Computed values

Mn2GeMoO7 (No. 8), -2% (001) biaxial strain by PET-OMat-S (machine-learned potential) => V/N 13.5 Å3/atom
ordered Zr0.25Ti0.75O2 (No. 10), +3% (100) biaxial strain by rigid-ion Morse (force field) => V/N 11.4 Å3/atom
CoPd2NiGe4 (No. 6), pressurized to 12 GPa by MACE-MPA-0 (machine-learned potential) => V/N 13.9 Å3/atom
Sn2SbVO6 (No. 25) by DFT (PBEsol) => V/N 14.1 Å3/atom